Calculated properties

fcc Ta by EAM (force field) => E − E<sub>bcc</sub> 134.1 meV atom⁻¹
hcp In by DFT (PBE) => E − E<sub>bcc</sub> -7.72 meV atom⁻¹
K (R-3m) by DFT (PBEsol) => E − E<sub>bcc</sub> -3.31 meV atom⁻¹
α-Co (P6<sub>3</sub>/mmc) by PET-OMat-S (machine-learned potential) => E − E<sub>bcc</sub> -102.3 meV atom⁻¹
α-Ti by DFT (r2SCAN) (remark: doubtful: it includes the strain energy of another functional's geometry) => E − E<sub>bcc</sub> -144.6 meV atom⁻¹
Cu by DFT (PBE) (remark: doubtful: it includes the strain energy of another functional's geometry) => E − E<sub>bcc</sub> -38.57 meV atom⁻¹
Fe (Fm-3m) by DFT (r2SCAN) (remark: doubtful: it includes the strain energy of another functional's geometry) => E − E<sub>bcc</sub> 976.3 meV atom⁻¹
Mo (Fm-3m) by LDA (VWN) (remark: doubtful: it includes the strain energy of another functional's geometry) => E − E<sub>bcc</sub> 441.6 meV atom⁻¹